insertion MoCl4(g) + SiH2(g) → Mo(SiH2Cl)Cl3(g) / collision theory for hard spheres 5 Å across (remark: not checked against measurements; no saddle was found, and the real rate may be far lower; may be far slower at low pressure) / log10 k∞ at 100 °C (upper limit, k∞ in cm³ molecule⁻¹ s⁻¹): -9.4 / log10 k∞ at 200 °C (upper limit, k∞ in cm³ molecule⁻¹ s⁻¹): -9.3 / log10 k∞ at 300 °C (upper limit, k∞ in cm³ molecule⁻¹ s⁻¹): -9.3 / log10 k∞ at 400 °C (upper limit, k∞ in cm³ molecule⁻¹ s⁻¹): -9.2
gas-phase conversion of RhCl(PF3)2 to RhI(PF3)2 via protonolysis by HI with release of HCl / collision theory for hard spheres 5 Å across (remark: not checked against measurements; no saddle was found, and the real rate may be far lower) / log10 k∞ at 100 °C (upper limit, k∞ in cm³ molecule⁻¹ s⁻¹): -9.6 / log10 k∞ at 200 °C (upper limit, k∞ in cm³ molecule⁻¹ s⁻¹): -9.6 / log10 k∞ at 300 °C (upper limit, k∞ in cm³ molecule⁻¹ s⁻¹): -9.5 / log10 k∞ at 400 °C (upper limit, k∞ in cm³ molecule⁻¹ s⁻¹): -9.5